First-principles data

LAK on r2SCAN geometries predicts that a Ga atom (bonded to 4 O; 2.98 Å from the defect) at an O vacancy (charge +2; the missing O was bonded to 1 In, 1 Ga and 1 Zn; nearest metals Ga at 2.1 Å, Zn at 2.1 Å, In at 2.5 Å, Ga at 3.0 Å and Zn at 3.4 Å) in InGaZnO4 with an amorphous structure (remark: such values missed their lab check; a learned potential made the glass) has a ⁷¹Ga C_Q of -17.2 MHz.
LAK on r2SCAN geometries predicts that a Ga atom (neighbours O at 1.94, 1.95, 1.95 and 2.05 Å; H at 1.62 Å; nearest metal Ga at 2.93 Å; 1.62 Å from the defect) at an O vacancy holding one H (charge -1; as H on metal; the missing O was bonded to 3 Ga; nearest metals Ga at 1.6 Å, Ga at 1.9 Å, Ga at 2.4 Å, Ga at 3.2 Å and Ga at 3.5 Å) in Ga2O3 with an amorphous structure (remark: such values missed their lab check; a learned potential made the glass; metals trap two of the electrons, and in HSE06 such forms are almost never as stable as charge +1) has a ⁷¹Ga C_Q of 16.8 MHz and a quadrupolar asymmetry parameter η_Q of 0.60.